Calculated properties

We ran r2SCAN+rVV10 on the reaction Si-H* + SiH3(NiPr2) → Si-SiH3* + HNiPr2 (ligand exchange on a hydrogen-ended surface) on Si(100)-(2×1), with one H on each dimer atom (1.18 nm² cell) and found that its length of the new Si-Si bond in the product is 2.34 Å.